According to PET-MAD-S 1.6 (machine-learned potential), ordered KCl0.75Br0.25 (space group R-3m) (+3% (0001) biaxial strain) has a volume of 33.1 Å³ per atom.